Simulation summary

Compound; Case; Functional; Remark; Result
amorphous Ga-Zn-O with Ga:Zn = 1:5; Zn atom (bonded to 4 O at 1.96 to 2.04 Å) (the lower in coupling of 2 such), sample 5, generated by quenching, no defect introduced; r2SCAN with semicore states; "such values missed their lab check; a learned potential made the glass"; ⁶⁷Zn quadrupole coupling constant (C_Q) 26.7 MHz
amorphous In-Zn oxide (In:Zn = 1:5); "Zn atom (bonded to 4 O; 2.60 Å from the defect) at interstitial H (charge +1; as a hydroxyl; nearest metals Zn at 2.3 Å, Zn at 2.3 Å, Zn at 2.6 Å, Zn at 2.6 Å and Zn at 2.7 Å)"; LAK on r2SCAN geometries; "such values missed their lab check; a learned potential made the glass"; ⁶⁷Zn quadrupole coupling constant (C_Q) 17.6 MHz
a-InGaZnO4 (cooling rate 3 K/ps); "Zn atom (bonded to 4 O; 3.73 Å from the defect) at an O vacancy with one H 3.7 Å away (charge -1; as H on metal; the missing O was bonded to 1 In, 1 Ga and 2 Zn; the metals nearest to the vacant site are Ga at 1.2 Å, Ga at 1.7 Å, Ga at 2.8 Å, Zn at 3.0 Å and In at 3.3 Å)"; LAK on r2SCAN geometries; "such values missed their lab check; a learned potential made the glass; it may ionize in a larger cell; metals trap two of the electrons, and in HSE06 such forms are almost never as stable as charge +1"; ⁶⁷Zn quadrupole coupling constant (C_Q) -21.9 MHz
amorphous In-Ga-Zn oxide (In:Ga:Zn = 2:1:3); "Zn atom (bonded to 4 O; 3.64 Å from the defect) at an O vacancy (charge 0; the missing O was bonded to 2 In and 2 Zn; nearest metals In at 1.3 Å, Zn at 2.1 Å, In at 2.4 Å, Zn at 3.1 Å and Zn at 3.1 Å)"; HSE06 on r2SCAN geometries; "such values missed their lab check; a learned potential made the glass; the sign means little, as η is near 1"; ⁶⁷Zn quadrupole coupling constant (C_Q) -15.2 MHz
amorphous mixed oxide of indium, gallium and zinc in the atomic proportions 5:1:6; "Zn atom (bonded to 4 O; 3.78 Å from the defect) at an O vacancy (charge +2; the missing O was bonded to 4 Zn; nearest metals Zn at 2.0 Å, Zn at 2.1 Å, Zn at 2.1 Å, Zn at 2.3 Å and Ga at 3.3 Å)"; r2SCAN; "such values missed their lab check; a learned potential made the glass"; "⁶⁷Zn quadrupole coupling constant (C_Q) 20.3 MHz; asymmetry parameter η of the electric field gradient tensor 0.37"
amorphous In-Zn-O with In:Zn = 1:3; "Zn atom (bonded to 4 O; 3.48 Å from the defect) at interstitial H (charge -1; as H on metal; nearest metals Zn at 1.6 Å, Zn at 1.7 Å, Zn at 2.7 Å, In at 2.9 Å and Zn at 3.2 Å)"; r2SCAN; "such values missed their lab check; a learned potential made the glass; usually not the lowest form at this charge; includes a lasting rearrangement of the glass"; "⁶⁷Zn quadrupole coupling constant (C_Q) 22.0 MHz; asymmetry parameter η of the electric field gradient tensor 0.58"
amorphous In-Zn-O with In:Zn = 2:1; Zn atom (bonded to 4 O at 1.87 to 2.11 Å), sample 6, generated by quenching, no defect introduced; LAK on r2SCAN geometries; "such values missed their lab check; a learned potential made the glass; the sign means little, as η is near 1"; ⁶⁷Zn quadrupole coupling constant (C_Q) -26.1 MHz
amorphous mixed oxide of indium, gallium and zinc in the atomic proportions 1:3:2; "Zn atom (bonded to 4 O; 3.73 Å from the defect) at an O vacancy holding one H (charge -1; as H on metal; the missing O was bonded to 2 Ga and 1 Zn; nearest metals Ga at 1.5 Å, Ga at 1.7 Å, Zn at 2.3 Å, Ga at 3.2 Å and Ga at 3.3 Å)"; LAK on r2SCAN geometries; "such values missed their lab check; a learned potential made the glass; metals trap two of the electrons, and in HSE06 such forms are almost never as stable as charge +1"; ⁶⁷Zn quadrupole coupling constant (C_Q) -20.0 MHz
amorphous Ga-Zn-O with Ga:Zn = 5:1; "Zn atom (bonded to 5 O; 2.77 Å from the defect) at an O vacancy (charge +2; the missing O was bonded to 2 Ga and 2 Zn; nearest metals Ga at 2.2 Å, Ga at 2.4 Å, Zn at 2.5 Å, Zn at 2.8 Å and Ga at 3.4 Å)"; HSE06 on r2SCAN geometries; "such values missed their lab check; a learned potential made the glass"; ⁶⁷Zn quadrupole coupling constant (C_Q) -10.2 MHz
amorphous Ga-Zn-O with Ga:Zn = 1:1; "Zn atom (bonded to 4 O; to 5 O without the defect; 2.75 Å from the defect) at an O vacancy (charge +2; the missing O was bonded to 1 Ga and 3 Zn; nearest metals Ga at 2.1 Å, Zn at 2.7 Å, Zn at 2.8 Å, Zn at 2.9 Å and Ga at 3.2 Å)"; HSE06 on r2SCAN geometries; "such values missed their lab check; a learned potential made the glass; includes a lasting rearrangement of the glass"; ⁶⁷Zn quadrupole coupling constant (C_Q) 15.5 MHz
amorphous In-Ga-Zn oxide (In:Ga:Zn = 1:3:6); Zn atom (bonded to 4 O at 1.90 to 2.04 Å), defect-free, quenched sample 5; LAK on r2SCAN geometries; "such values missed their lab check; a learned potential made the glass"; ⁶⁷Zn quadrupole coupling constant (C_Q) -19.3 MHz
amorphous mixed oxide of indium, gallium and zinc in the atomic proportions 1:4:1; "Zn atom (bonded to 4 O; to 5 O without the defect; 3.51 Å from the defect) at an O vacancy (charge +2; the missing O was bonded to 2 Ga and 1 Zn; nearest metals Zn at 2.0 Å, Ga at 2.4 Å, Ga at 3.0 Å, Zn at 3.5 Å and In at 3.6 Å)"; LAK on r2SCAN geometries; "such values missed their lab check; a learned potential made the glass"; ⁶⁷Zn quadrupole coupling constant (C_Q) 33.2 MHz